Simulation summary

Calculations on a Ga atom (bonded to 4 O at 1.83 to 1.89 Å) in amorphous Ga₂O₃ (defect-free quenched configuration #1) with r2SCAN with semicore states (remark: such values missed their lab check; a learned potential made the glass) yield a ⁷¹Ga QCC (C_Q) of -9.0 MHz. With LAK on r2SCAN geometries, we obtain for a Ga atom (bonded to 4 O; 3.51 Å from the defect) at interstitial H (charge -1; as H on metal; nearest metals In at 1.7 Å, Ga at 2.9 Å, In at 2.9 Å, Ga at 3.4 Å and Ga at 3.5 Å) in amorphous InGaZnO4 of low density (5.53 g/cm³) (remark: such values missed their lab check; a learned potential made the glass; usually not the lowest form at this charge; includes a lasting rearrangement of the glass) a ⁷¹Ga QCC (C_Q) of 18.4 MHz.